First-principles data

tetragonal AlAu₃Na₄ in I4/mcm by r2SCAN, with a core hole -> average Al 2p3/2 binding energy (core-hole method) 72.69 eV, maximum Al 2p3/2 BE difference between sites 0.00 eV
orthorhombic AlZnNa in Imma by r2SCAN, with a core hole -> average Al 2p3/2 binding energy (core-hole method) 72.34 eV, maximum Al 2p3/2 BE difference between sites 0.00 eV